First-principles data

- reaction SiN(CH3)2* → N(CH3)2* + Si* on Si-terminated C49-TiSi2(021) (axes a < c < b): harmonic transition-state theory on RPBE//rev-vdW-DF2 lg(k$_{fwd}$/s⁻¹) at 200 °C 3.1, lg(k$_{fwd}$/s⁻¹) at 300 °C 4.6, lg(k$_{fwd}$/s⁻¹) at 400 °C 5.6, 300 °C reverse rate constant per site at unit coverages, log10(k/s⁻¹) 8.7
- decomposition of adsorbed CCHCHCHCHCO to adsorbed CHCHCHCHC and adsorbed CO on the Rh(111) surface: harmonic transition-state theory on rev-vdW-DF2 (remark: this method missed its lab check on barriers) lg(k$_{fwd}$/s⁻¹) at 200 °C 6.0, lg(k$_{fwd}$/s⁻¹) at 300 °C 7.4, lg(k$_{fwd}$/s⁻¹) at 400 °C 8.4, 300 °C reverse rate constant per site at unit coverages, log10(k/s⁻¹) -0.2
- the reaction MoOI* → MoI* + O* on Mo(321): harmonic transition-state theory on optB88-vdW//rev-vdW-DF2 (remark: the same calculation in rev-vdW-DF2 missed its lab check on barriers) lg(k$_{fwd}$/s⁻¹) at 200 °C 6.0, lg(k$_{fwd}$/s⁻¹) at 300 °C 7.2, lg(k$_{fwd}$/s⁻¹) at 400 °C 8.1, 300 °C reverse rate constant per site at unit coverages, log10(k/s⁻¹) 7.8
- the reaction Mo(N(CH3)2)3* → Mo(N(CH3)2)2* + N(CH3)2* on Si-terminated tetragonal MoSi2(112): harmonic transition-state theory on rev-vdW-DF2 (remark: this method missed its lab check on barriers; the surface itself rearranges; the barrier may be too low, as DFT didn't follow the whole path) lg(k$_{fwd}$/s⁻¹) at 200 °C 6.6, lg(k$_{fwd}$/s⁻¹) at 300 °C 7.8, lg(k$_{fwd}$/s⁻¹) at 400 °C 8.6, 300 °C reverse rate constant per site at unit coverages, log10(k/s⁻¹) -3.1
- reaction RuO(cymene)* → RuO* + cymene* on Ru(10-15), cymene: p-cymene: harmonic transition-state theory on optB88-vdW//rev-vdW-DF2 (remark: the same calculation in rev-vdW-DF2 missed its lab check on barriers; a bond is so stretched that an adsorbate may be little more than its pieces; the path may not begin at the reactant's pose) lg(k$_{fwd}$/s⁻¹) at 200 °C 11.6, lg(k$_{fwd}$/s⁻¹) at 300 °C 11.9, lg(k$_{fwd}$/s⁻¹) at 400 °C 12.1
- cyclo[C(CH)CCCHCH](ad) → CHCCHCHCC(ad) on IrSi(011) (Si-terminated, axes b < a < c): harmonic transition-state theory on rev-vdW-DF2 (remark: this method missed its lab check on barriers; the barrier may be too low, as DFT didn't follow the whole path) lg(k$_{fwd}$/s⁻¹) at 200 °C -6.8, lg(k$_{fwd}$/s⁻¹) at 300 °C -3.2, lg(k$_{fwd}$/s⁻¹) at 400 °C -0.7, log10 of the reverse rate coefficient in s⁻¹ at 300 °C 7.5
- acac ligand loss from Al(acac)* to give Al* + acac* on Ir(111), acac: acetylacetonate: harmonic transition-state theory on optB88-vdW//rev-vdW-DF2 (remark: the same calculation in rev-vdW-DF2 missed its lab check on barriers; DFT didn't follow the whole path) lg(k$_{fwd}$/s⁻¹) at 200 °C -11.0, lg(k$_{fwd}$/s⁻¹) at 300 °C -7.2, lg(k$_{fwd}$/s⁻¹) at 400 °C -4.4, 300 °C reverse rate constant per site at unit coverages, log10(k/s⁻¹) 8.9
- reaction C2H2* → 2 CH* on Al-terminated θ-CuAl2(001): harmonic transition-state theory on optB88-vdW//rev-vdW-DF2 (remark: the same calculation in rev-vdW-DF2 missed its lab check on barriers; the surface itself rearranges) lg(k$_{fwd}$/s⁻¹) at 200 °C 0.9, lg(k$_{fwd}$/s⁻¹) at 300 °C 3.0, lg(k$_{fwd}$/s⁻¹) at 400 °C 4.5, 300 °C reverse rate constant per site at unit coverages, log10(k/s⁻¹) -5.2, log10 of the reactive sticking coefficient at 300 °C 0.0
- the reaction Al(N(CH3)2)3Br* → Al(N(CH3)2)3* + Br* on Al-terminated Al3Ta(110): harmonic transition-state theory on RPBE//rev-vdW-DF2 lg(k$_{fwd}$/s⁻¹) at 200 °C 9.3, lg(k$_{fwd}$/s⁻¹) at 300 °C 10.1, lg(k$_{fwd}$/s⁻¹) at 400 °C 10.6, 300 °C reverse rate constant per site at unit coverages, log10(k/s⁻¹) 2.7
- acac transfer from adsorbed Al(acac)(CH$_{3}$) to the Al/Sc-terminated Al$_{3}$Sc(111) surface to leave adsorbed Al(CH$_{3}$), acac: acetylacetonate: harmonic transition-state theory on optB88-vdW//rev-vdW-DF2 (remark: the same calculation in rev-vdW-DF2 missed its lab check on barriers; DFT didn't follow the whole path) lg(k$_{fwd}$/s⁻¹) at 200 °C 7.0, lg(k$_{fwd}$/s⁻¹) at 300 °C 8.0, lg(k$_{fwd}$/s⁻¹) at 400 °C 8.6, 300 °C reverse rate constant per site at unit coverages, log10(k/s⁻¹) 8.5
- *SiF$_{2}$CH$_{3}$ → *CH$_{3}$ + *SiF$_{2}$ on the Si-terminated (110) facet of Mo$_{3}$Si: harmonic transition-state theory on r²SCAN+rVV10//rev-vdW-DF2 (remark: the same calculation in rev-vdW-DF2 missed its lab check on barriers) lg(k$_{fwd}$/s⁻¹) at 200 °C 4.9, lg(k$_{fwd}$/s⁻¹) at 300 °C 6.1, lg(k$_{fwd}$/s⁻¹) at 400 °C 7.0, 300 °C reverse rate constant per site at unit coverages, log10(k/s⁻¹) 7.0
- decomposition SiF$_{3}$CH$_{3}$* → SiF$_{2}$CH$_{3}$* + F* over Si-terminated PtSi(011), indexed with b < a < c: harmonic transition-state theory on optB88-vdW//rev-vdW-DF2 (remark: the same calculation in rev-vdW-DF2 missed its lab check on barriers) lg(k$_{fwd}$/s⁻¹) at 200 °C 1.0, lg(k$_{fwd}$/s⁻¹) at 300 °C 2.9, lg(k$_{fwd}$/s⁻¹) at 400 °C 4.2, 300 °C reverse rate constant per site at unit coverages, log10(k/s⁻¹) -4.4, log10 of the reactive sticking coefficient at 300 °C -9.4